DFT results

a-SiO2 (4.1 OH/nm²), reaction O-H* + HfCl4 → O-HfCl3* + HCl at a full inhibitor layer of (dimethylamino)trimethylsilane (bound by SiMe3(NMe2) + H* → SiC3H9* + C2H7N; 2.8 per nm²), 1.45 nm² periodic slab model by r²SCAN+rVV10 (remark: not checked against measurements; one patch of a glass that a learned potential made; the slab has a lower form) => transition-state energy relative to the separated reactants 0.74 eV, activation energy Ea referenced to the adsorbed state 1.27 eV, change in transition-state energy due to the inhibitor (inhibited − uninhibited, most favorable site on each) 1.47 eV, E(adsorbed products) − E(separated reactants) 0.09 eV, reaction energy from the separated reactants to the separated products 0.37 eV
(2×1) oxygen-covered Mo(110) surface (½ ML in threefold sites), reaction Hf(NMe2)4 → C8H23HfN4* + H* (by C-H scission, with the H going to the surface's O; Hf(NMe2)4 = tetrakis(dimethylamido)hafnium), 1.12 nm² periodic slab model by r²SCAN+rVV10 (remark: this method missed its lab check on barriers; crowded by its periodic images; other bonds change too) => transition-state energy relative to the separated reactants -1.98 eV
bare W(110), reaction Hf(MeCp)2Me(OMe) → Hf(MeCp)2(OMe)* + Me* (Hf(MeCp)2Me(OMe) = methoxo(methyl)bis(methylcyclopentadienyl)hafnium) at a full inhibitor layer of pyridine (bound by pyridine → C5H4N* + ½ H2; 4.7 per nm²), less one molecule per cell,, 1.48 nm² cell by rev-vdW-DF2//r²SCAN+rVV10 (remark: not checked against measurements) => transition-state energy relative to the separated reactants 1.20 eV, activation energy Ea referenced to the adsorbed state 2.07 eV, change in transition-state energy due to the inhibitor (inhibited − uninhibited, most favorable site on each) 3.74 eV
amorphous Si3N4 with 4.3 NH2 and 4.3 NH per nm², reaction [C2H3O2]* + WF6 → F* + [C2H3O2]WF5 at a full inhibitor layer of acetic acid (bound by AcOH + NH2* → C2H3O2* + NH3; 4.3 per nm²), 1.16 nm² cell by HSE06-D3(BJ)//r²SCAN+rVV10 (remark: not checked against measurements; a higher saddle may lie on the way; from a constrained structure, not a true saddle; its edge-sharing tetrahedra may be unusually reactive; one patch of a glass that a learned potential made; the slab has a lower form) => transition-state energy relative to the separated reactants 1.02 eV, activation energy Ea referenced to the adsorbed state 1.53 eV
a-Al2O3 (7.2 OH/nm²), reaction [C5HF6O2]* + MoCl5 → Cl* + [C5HF6O2]MoCl4* at a full inhibitor layer of hexafluoroacetylacetone (enol) (bound by Hhfac + OH* → C5HO2F6* + H2O; 2.7 per nm²), 1.11 nm² periodic slab model by optB88-vdW//r²SCAN+rVV10 (remark: not checked against measurements; from a constrained structure, not a true saddle; one patch of a glass that a learned potential made; the slab has a lower form) => transition-state energy relative to the separated reactants 2.88 eV, activation energy Ea referenced to the adsorbed state 3.53 eV
a-HfO2 (6.7 OH/nm²), reaction [CH3S]* + HfCp(NMe2)3 → NMe2* + [CH3S]Hf(C5H5)(NMe2)2 (HfCp(NMe2)3 = (cyclopentadienyl)tris(dimethylamido)hafnium) at a full inhibitor layer of methanethiol (bound by MeSH + OH* → CH3S* + H2O; 3.3 per nm²), less one molecule per cell,, 1.19 nm² periodic slab model by ωB97M-V//r²SCAN+rVV10 (remark: not checked against measurements; one patch of a glass that a learned potential made) => transition-state energy relative to the separated reactants -0.25 eV, activation energy Ea referenced to the adsorbed state 1.15 eV, E(adsorbed products) − E(separated reactants) -1.01 eV, reaction energy from the separated reactants to the separated products 0.19 eV
Si(100)-(2×1):H with one H per dimer atom, reaction MoOCl4 → MoOCl3* + Cl* (opening one of the surface's Si-Si bonds), 1.18 nm² periodic slab model by optB88-vdW//r²SCAN+rVV10 (remark: r2SCAN+rVV10 missed its lab check on barriers; a higher saddle may lie on the way; a spin crossing wasn't calculated; from a constrained structure, not a true saddle; its electronic state is in doubt; the path was followed in a higher electronic state) => transition-state energy relative to the separated reactants -1.34 eV
clean Ru(0001) surface, reaction Mo(C6H6)2 → C12H11Mo* + H* (by C-H scission), 1.01 nm² periodic slab model by optB88-vdW//r²SCAN+rVV10 (remark: r2SCAN+rVV10 missed its lab check on barriers; a structure isn't fully relaxed; crowded by its periodic images) => transition-state energy relative to the separated reactants -2.66 eV